First-principles data

SnGe15 in Amm2, neutral Ge vacancy (site 9 of 11), 32-atom cell, Sn-rich | DFT (PBEsol) (remark: doubtful) | defect formation energy: 2.3 eV
Co2Pt5Ni5 in C2/m, neutral Co vacancy (VCo), 36-atom host supercell, chemical potentials taken from the elemental phases | HSE06 hybrid DFT (remark: doubtful: it includes the strain energy of another functional's geometry) | defect formation energy: 1.0 eV